Computed values

Compound	Symmetry	Theory	States at Fermi level with spin-orbit coupling [per eV per atom]
YbRh(CO3)2	P-1, #2	r2SCAN meta-GGA	0.59